DFT results

Task: estimate the r2SCAN result for BaSrTi2O6 [#123].
Answer: conduction-band effective mass 0.61 m0